DFT results

When Cu2Mo2O5 (P2_1/c, No. 14) is calculated with r²SCAN, the V/N is 11 Å3/atom. We ran r²SCAN on CaNi2 (P6/mmm, No. 191) and found that its V/N is 18 Å3/atom.